Calculated properties

Compound; Space group; Case; Functional; Remark; Surface energy σ [J/m2]
Ag2CrCO2F6; P-1; (1-11) surface; r2SCAN meta-GGA; -; 0.1
Co3MoN4; R3m; (01-12) surface; r2SCAN meta-GGA; perhaps lowered by a distortion; 1.8
LuScVFe₃ (101̄2) surface; No. 186; -; r2SCAN meta-GGA; -; 2.0
Co₂Rh (101̄3) surface; No. 194; -; r2SCAN meta-GGA; -; 2.4
HfOs; Pm-3m; (210) surface; r2SCAN meta-GGA; -; 3.1
BeGeO₃ (001) surface; No. 63; -; r2SCAN meta-GGA; -; 0.5
Ba₂TeF₂ (102) surface; No. 139; -; r²SCAN+rVV10; -; 0.6
PtHg; P4/mmm; (210) surface; r2SCAN meta-GGA; -; 0.9
Mn₂RhPd₂ (010) surface; No. 65; -; r2SCAN meta-GGA; -; 1.5
Fr₂PtSb₂ (100) surface; No. 63; -; r²SCAN+rVV10; -; 0.3
CeMnFeB₆ (111) surface; No. 55; -; r2SCAN meta-GGA; -; 2.2
Cs3AgI2; P-3m1; (01-13) surface; r2SCAN meta-GGA; -; 0.1
NdTh₂Sb₃Te (100) surface; No. 9; -; r²SCAN+rVV10; -; 1.0
Zr3O; Imma; (121) surface; r2SCAN meta-GGA; -; 2.0
tetragonal copper manganese arsenide (111) surface; No. 129; -; r2SCAN meta-GGA; -; 0.7
Na₄CdOF₄ (112) surface; No. 129; -; r2SCAN meta-GGA; -; 0.5
La₂Ni₁₇ (101̄1) surface; No. 166; -; r2SCAN meta-GGA; -; 1.8
BeO; Pa-3; (210) surface; r2SCAN meta-GGA; -; 0.2
Pa₂Se₃ (301) surface; No. 62; -; r2SCAN meta-GGA; -; 0.8
nitrogen(IV) oxide (011̄2) surface; No. 148; -; r²SCAN+rVV10; perhaps lowered by a distortion; 0.1
columbite-type cadmium metavanadate (110) surface; -; -; r2SCAN meta-GGA; -; 0.7
suredaite (PbSnS₃); -; (001) facet; r²SCAN+rVV10; -; 0.3
SrMg₂O₃ (001) surface; No. 71; -; r²SCAN+rVV10; -; 1.3
Li2Fe2Ru2O9; Pbcn; (111) surface; r2SCAN meta-GGA; perhaps lowered by a distortion; 1.2
K₅Ag₈ScF₃₂ (211) surface; No. 89; -; r2SCAN meta-GGA; perhaps lowered by a distortion; 0.3
Sr7Sn(BO3)6; R-3; (3-2-12) surface; r2SCAN meta-GGA; -; 0.8
Nb₄MoAs₄ (120) surface; No. 87; -; DFT (PBEsol); -; 1.4
Fe₃Ni (111) surface; No. 123; -; r2SCAN meta-GGA; -; 2.3
ScV₂Re₃C₄ (101̄3) surface; No. 194; -; r2SCAN meta-GGA; -; 2.9
Cu₂RhIrRe₂S₈ (12̄1) surface; No. 2; -; r2SCAN meta-GGA; -; 0.6
NbMoO3BrF4; P-1; (001) surface; r²SCAN+rVV10; -; 0.1
BC3N; R3m; (11-20) surface; r2SCAN meta-GGA; -; 4.4